Crystal & Symmetry & Case & Method & Remark & Isotropic ¹³C hyperfine coupling a [MHz] & Axial ¹³C hyperfine coupling b (A∥ = a + 2b) [MHz] \\
\hline
3C-silicon carbide & F-43m, cubic & interstitial carbon, 3C polytype, charge 0, spin 1, about D2d symmetry, nucleus: C with 4 Si at 1.85 to 1.90 Å, 2.75 Å from the atom with the most spin, mean of 8 alike & r2SCAN on HSE06 geometries & in a test radical the isotropic part was over 25% off the all-electron value & 12.4 & 1.67 \\